Formula & Space group & Case & Method & Result \\
\hline
BaSr3Mn4O12 & P-3m1 & - & r2SCAN+U & compression modulus 139 GPa \\
Bi1 Sc1 Se2 & R-3m, rhombohedral & - & r2SCAN+rVV10 & V/N 27.2 Å³ per atom \\
O9 Ta2 Zn4 & P-3c1, trigonal & - & r2SCANh & computed band gap 4.52 eV \\
MgAgSb & F-43m & - & r²SCAN & ρ$_{ph}$(300 K) along the best-conducting direction (r2SCAN) 33.06 micro-ohm cm; resistivity ratio of the least conductive to the most conductive direction at the r2SCAN level 1.00; phonon-limited resistivity at 77 K from the Ziman formula (r2SCAN) 6.64 micro-ohm cm; r2SCAN relative temperature coefficient of the electron-phonon resistivity, d(ln ρ)/dT, at 300 K 0.348 % per K; r2SCAN Drude scattering time τ at 300 K 24.4 fs; plasma energy ħω_p (r2SCAN) 2.47 eV \\
Ga1 P1 Y2 & Cmcm, orthorhombic & - & linear response in r2SCAN & λ 0.28 \\
O3 Rb1 Te1 & C2/c, monoclinic & - & r²SCAN & shear modulus μ 41 GPa; E-modulus 100 GPa \\
Ni3ZnAlGe5 & Immm & (100) surface, no spin & r²SCAN & surface energy per unit area 0.96 J/m² \\
Bi1 In2 Te1 & R-3m, rhombohedral & - & r²SCAN & compression modulus 47 GPa \\